DFT results

Compound; System; Functional; Remark; Shortest Al(adsorbate)-O(surface) bond length [Å]; Largest Δd(Al-C) on adsorption [Å]
Al2Me6 adsorbed on hydroxylated α-Al2O3(0001), with 15.3 bridging OH per nm²; coverage 0.73 per nm², intact; r2SCAN+rVV10; partly dissociated, with a bond stretched by over 18%; 1.90; 2.950